Calculated properties

According to SOGGA, a (010)-oriented surface of indium aluminum arsenide (InAl$_{2}$As$_{3}$) (Cc) (12.3 Å film) has an IP of 5.1 eV.
At the r²SCAN level, intermetallic IrRh$_{8}$ (I4/mmm) shows a mean atomic volume of 14 Å³ per atom.
According to PET-OMat-S (machine-learned potential), intermetallic SrPt$_{3}$Ga$_{4}$ (P4/mmm) has a formation energy of -0.7 eV atom⁻¹.
According to LDA, HfMoSn2Se8 (C2/m) (remark: not the ground state) has a magnetization M of 0.0 μB per atom.
At the r²SCAN level, W$_{4}$Bi$_{2}$AgNaO$_{16}$ (Cm) shows a formation energy of -2.0 eV atom⁻¹.
At the optB86b-vdW level, tantalum-site antimony in γ′-Co$_{3}$Ta (1 in 8) shows a DOS within ~0.4 eV of E$_{F}$ of 1.112 states/eV per atom.
At the HSE06 level, a (100)-oriented surface of lanthanum palladium phosphide (La$_{2}$Pd$_{4}$P$_{3}$) (I$\bar{4}$m2) (4.2 Å film) (remark: doubtful: it includes the strain energy of another functional's geometry) shows a surface formation energy of 1.3 J/m^2.
At the LDA level, intermetallic NbRh (Pmma) (remark: doubtful: it includes the strain energy of another functional's geometry) shows a formation energy of -0.4 eV atom⁻¹.
At the r²SCAN level, a (11$\bar{2}$0)-oriented surface of intermetallic MgYAu$_{2}$Zn$_{2}$ (P$\bar{3}$m1) (8.9 Å film) shows a DOS within ~0.2 eV of E$_{F}$ of 0.465 states/eV per atom.
According to MACE-MPA-0 (machine-learned potential), the (010) surface of AgCuAl (P21/m) (11.0 Å film) has a surface formation energy of 0.8 J/m^2.
According to PBEsol, Ca5Au4In (P4/mmm) has a mean atomic volume of 24 Å³ per atom.
According to LDA, intermetallic Fe$_{3}$Pt$_{4}$In (Pmmm) has a magnetization M of 1.2 μB per atom.
According to MVS, a (11$\bar{2}$0)-oriented surface of lead tin selenide (Pb$_{3}$Sn$_{2}$Se$_{5}$) (R$\bar{3}$m) (4.3 Å film) has a CBM depth below vacuum of 3.2 eV.
According to HSE06, FeNi2 (P-62m) (remark: doubtful: it includes the strain energy of another functional's geometry) has a formation energy of -0.1 eV atom⁻¹.
At the HSE06 level, a neutral zirconium vacancy defect in a sheet of zirconium vanadium telluride (ZrVTe$_{4}$) (36-atom cell, from the pure elements) (remark: doubtful: it includes the strain energy of another functional's geometry) shows a formation enthalpy of 5.2 eV.
According to SG4, MoCrCN (P$\bar{3}$m1) has a DOS within ~0.2 eV of E$_{F}$ of 0.400 states/eV per atom.
According to r²SCAN, a (010)-oriented surface of double perovskite RuNiLa$_{2}$O$_{6}$ (5.6 Å film) has a surface formation energy of 1.3 J/m^2.
According to PET-OMat-S (machine-learned potential), intermetallic Rh$_{5}$Ni$_{4}$ (I4/mmm) has a mean atomic volume of 13 Å³ per atom.
At the OFR2 level, ordered Al$_{0.5}$Ga$_{0.5}$B$_{2}$ (Immm) shows a DOS within ~0.4 eV of E$_{F}$ of 0.133 states/eV per atom.
According to PET-MAD-S 1.6 (machine-learned potential), ScAl2Te4 (Imma) has a modulus of rigidity (Hill average) of 21.97 GPa, an E$_{Hill}$ of 57.21 GPa, a maximum phonon frequency at Γ (simulation cell) of 294.2 cm-1, a polycrystalline Poisson's ratio ν (Hill average) of 0.302, an aggregate compressional wave velocity V$_{P}$ of 3.978 km/s and a transverse elastic wave velocity in the polycrystal of 2.119 km/s.
At the PBEsol level, scandium-site hafnium (site 1 of 4) in scandium indium aluminum nitride (Sc$_{4}$In$_{3}$AlN$_{8}$) (R3m) (25% Hf) shows a theoretical E$_{gap}$ (HOMO-LUMO) of 0.000 eV.
According to optB88-vdW, Ti$_{2}$Hf$_{4}$Si$_{3}$Ge (Amm2) has a mean atomic volume of 18 Å³ per atom.
According to HSE12, intermetallic HfTa$_{2}$Rh$_{3}$Zn$_{6}$ (Cmm2) has a theoretical energy gap of 0.0 eV.
At the PBEsol level, intermetallic CoGaSn (F$\bar{4}$3m) shows a DOS within ~0.4 eV of E$_{F}$ of 0.698 states/eV per atom.
At the BEEF-vdW level, a (100) film of Cr5Mn (about 13 Å thick ({100} on the underlying cubic axes), with Mo for the outermost Cr) shows a work function Φ of 4.8 eV.
At the r²SCAN level, a (001) film of MgY2Se3 (about 9 Å thick (on the ordered crystal's own axes), with Dy for the outermost Y) shows a work function Φ of 2.0 eV.
According to r2SCAN+D3(BJ), the (110) surface of Al3PAsSb (C2221) (11.0 Å film) has an IP of 4.5 eV.
According to HSEsol, the (101) surface of AgAlSe2 (P42/m) (12.9 Å film) (remark: doubtful: it includes the strain energy of another functional's geometry) has a surface formation energy of 0.3 J/m^2.
According to AM05, Sb substituting for Se in MgAgSe2O6 (C2/m) (1 in 6) (remark: doubtful: the average over energy may be far from the value at the Fermi level itself, and can even change the other way) has a DOS within ~0.4 eV of E$_{F}$ of 0.321 states/eV per atom.
According to r²SCAN, a (10$\bar{1}$0)-oriented surface of scandium zirconium nitride (Sc$_{2}$ZrN$_{3}$) (P$\bar{3}$m1) (5.5 Å film) has a work function Φ of 3.7 eV.
At the r²SCAN level, a (010)-oriented surface of ordered Sc$_{0.5}$In$_{0.5}$N (Pmc2$_{1}$) (12.2 Å film) shows a theoretical energy gap of 1.5 eV.
According to PBEsol, a neutral chromium-on-silicon antisite in chromium monosilicide (CrSi) (P4/nmm) (32-atom cell, Cr-rich) has a formation enthalpy of 1.4 eV.